Crystal; Symmetry; System; Functional; Remark; Result
polar orthorhombic (Pca21) ZrO2 with La on 12.5% of the cation sites and compensating vacancies on 3.12% of the O sites; -; (111) film at 0% biaxial strain, one quasi-random Zr28La4O62 cell, single domain, axis 1 the long one and 3 along the polarization as counted from fluorite; PBEsol; "not checked against measurements; the polar phase is strongly distorted"; effective piezoelectric coefficient d33,f of a clamped film along the film normal 0.26 pm/V
alpha-quartz SiO2; P3221; Te on O's site, net spin 2 μB at charge +2 and 1 μB at charge +1, in a metastable form at charge +1; HSE06; such values missed their lab check; "energy released on relaxing charge state +2 from the equilibrium geometry of charge state +1 to its own 1.17 eV; S (q = +2, from the q = +1 geometry) 35; ħΩ (charge +2, +2/+1 configuration coordinate) 26 meV; energy released on relaxing charge state +1 from the equilibrium geometry of charge state +2 to its own 1.06 eV; S (q = +1, from the q = +2 geometry) 35; ħΩ (charge +1, +2/+1 configuration coordinate) 23 meV"